{"formula": "Cs2Ni3In5 intermetallic", "sg": "No. 166", "xc": "DFT-r2SCAN", "average volume per atom [Å³/atom]": 35.9}
{"formula": "gold antimonide (Au3Sb)", "sg": "No. 221", "xc": "DFT-r2SCAN", "average volume per atom [Å³/atom]": 19.4}